Simulation summary

[r2SCAN] D022 WNi3: E_f = -0.04 eV per atom
[MACE-MPA-0 (machine-learned potential)] KCN (space group Pmmn) (remark: doubtful: it relaxed to a cell whose proportions differ from the given one's by over 8%): E_f = -0.32 eV per atom [measured: KCN (Fm-3m): formation enthalpy = -26.9 kcal/mol (298 K)]
[PET-OMat-S (machine-learned potential)] Zr5In3 (space group Cmmm): E_f = -0.25 eV per atom
[r2SCAN] Ga3BN3P (space group P3m1): E_f = -0.58 eV per atom